Calculated properties

calcium magnesium oxide, (010) thin film, slab thickness of about 9 Å by HSEsol → calculated minimum vertical band gap 4.308 eV